CsRb<sub>3</sub>S<sub>2</sub> [P-4m2]
functional: WC
cell volume per atom: 39.3 Å³ per atom